DFT results

| Compound | Space group | Case | Functional | Remark | Result |
|---|---|---|---|---|---|
| zirconium arsenide (Zr2As) | P4/nmm | (110)-oriented surface | r2SCAN+rVV10 | - | vacuum work function 3.6 eV |
| cupric telluride | F-43m | - | r2SCAN | - | incompressibility 62 GPa |
| EuHg4P12Te | P-6 | - | r2SCAN+rVV10 | the magnetic order is undecided | net magnetization 0.4 μ_B/atom |
| Ni3GeTe2(0001) surface | P63/mmc | no spin | r2SCAN+rVV10 | - | γ_surf 0.2 J m⁻² |